Computed values

## α-silicon nitride, point defect C$_\text{Si}$, substitutional on Wyckoff letter c (multiplicity 6), nitrogen coordination number 4, mean neighbour distance 1.74 Å
DFT (r2SCAN) results
C displacement from the ideal lattice site, charge state +1: 0.67 Å